Computed values

[HSE06+D3] Pd4Te3Br4 (P-1): enthalpy of formation = -0.43 eV/atom
[r2SCAN+rVV10] (010)-oriented LiAsSe2 surface (#9), atoms: as cut: semilocal ionization energy = 4.88 eV, E_vac − E_CBM (semilocal DFT) = 4.26 eV
[r²SCAN] (100)-oriented Nd2Ta2O7Cl2 surface (#12): surface formation energy = 0.76 J/m²
[HSE06] AgZn2InS4 (#82): calculated band gap = 2.10 eV [measured: Ag0.5In0.5ZnS2 (alloy): optical gap = 1.95 eV (solid solution of ZnS and AgInS2)]
[r²SCAN] kyawthuite (BiSbO4) (C2/c): enthalpy of formation = -1.51 eV/atom
[r²SCAN] (001)-oriented CuHg2AlTe4 surface (#121): surface formation energy = 0.21 J/m²
[r²SCAN] Hf3MnFe8 (#160): enthalpy of formation = -0.21 eV/atom
[RPBE] Tb4Zn5Ge6 (#36) (remark: −0.24 eV on another face): DFT-RPBE adsorption energy E_ads of H = -0.52 eV